Calculated properties

InSbSe2Te in P3m1 by r2SCAN+D3(BJ) -> bulk modulus 35 GPa
In5Ga3S8 in Pm by HSE06 -> calculated smallest direct gap 2.309 eV, hole mass (harmonic mean over directions) 0.594 m_e